Calculated properties

Y3O3Se in R-3 was studied in DFT-r2SCAN, where its principal component of the electric field gradient at the yttrium site equals 2.89 ×10²¹ V/m², its electric field gradient asymmetry η at the yttrium nucleus equals 0.65, its principal component of the electric field gradient at the oxygen site equals -1.55 ×10²¹ V/m², its electric field gradient asymmetry η at the oxygen nucleus equals 0.45, its unsigned quadrupole coupling constant (QCC) of O equals 0.960 MHz and its highest-frequency O NQR line equals 0.278 MHz.

LaCrTiO6 in P-31c was studied in r2SCAN+U, where its principal component of the electric field gradient at the oxygen site equals 3.46 ×10²¹ V/m², its electric field gradient asymmetry η at the oxygen nucleus equals 0.85, its unsigned quadrupole coupling constant (QCC) of O equals 2.14 MHz and its highest-frequency O NQR line equals 0.580 MHz.

Within DFT-r2SCAN, CuRhMo in Imm2 is found to have a principal component of the electric field gradient at the copper site of 1.32 ×10²¹ V/m², an electric field gradient asymmetry η at the copper nucleus of 0.42, an unsigned quadrupole coupling constant (QCC) of Cu of 7.03 MHz and a highest-frequency Cu NQR line of 3.62 MHz.

La3IrSb in Pnma was studied in r2SCAN+rVV10, where its principal component of the electric field gradient at the antimony site equals -2.27 ×10²¹ V/m², its electric field gradient asymmetry η at the antimony nucleus equals 0.03, its unsigned quadrupole coupling constant (QCC) of Sb equals 29.8 MHz and its highest-frequency Sb NQR line equals 8.95 MHz.

Within DFT-r2SCAN, Fe2As3Te in Pm is found to have a principal component of the electric field gradient at the tellurium site of -22.2 ×10²¹ V/m² and an electric field gradient asymmetry η at the tellurium nucleus of 0.38.

Within DFT-r2SCAN, Fe2CoSi in Immm is found to have a principal component of the electric field gradient at the iron site of 3.73 ×10²¹ V/m², an electric field gradient asymmetry η at the iron nucleus of 0.20, a principal component of the electric field gradient at the cobalt site of 4.38 ×10²¹ V/m², an electric field gradient asymmetry η at the cobalt nucleus of 0.08, an unsigned quadrupole coupling constant (QCC) of Co of 44.5 MHz and a highest-frequency Co NQR line of 9.53 MHz.

Within r2SCAN+rVV10, BaNa3As2 in Immm is found to have a principal component of the electric field gradient at the barium site of 13.5 ×10²¹ V/m², an electric field gradient asymmetry η at the barium nucleus of 0.45, an unsigned quadrupole coupling constant (QCC) of Ba of 76.9 MHz and a highest-frequency Ba NQR line of 39.7 MHz.

Ti3Ru2Zn in P4/mmm was studied in DFT-r2SCAN, where its principal component of the electric field gradient at the ruthenium site equals -0.20 ×10²¹ V/m², its electric field gradient asymmetry η at the ruthenium nucleus equals 0.00, its unsigned quadrupole coupling constant (QCC) of Ru equals 2.24 MHz, its highest-frequency Ru NQR line equals 0.673 MHz, its principal component of the electric field gradient at the zinc site equals 1.55 ×10²¹ V/m² and its electric field gradient asymmetry η at the zinc nucleus equals 0.00.